Computed values

[r2SCAN] MgAg2Sn (Fm-3m): theoretical density = 7.65 g/cm^3, decomposition energy (negative if stable) = 93 meV per atom, atomisation energy per atom = 2.71 eV/atom, DOS at the Fermi level = 0.31 per eV per atom
[Meep, on r2SCAN] Bi2In5Te (Fmm2, orthorhombic): polarization extinction ratio (PER) of the wire grid at 193 nm = 7.2 dB, wire grid polarizer transmission (193 nm) = 26 %
[HSE06] CdZn3S4 (I-42m): mean atomic volume = 21 A^3/atom
[optB88-vdW] Th2SI2 (R-3m, rhombohedral): magnetization M = 0.0 μ_B/atom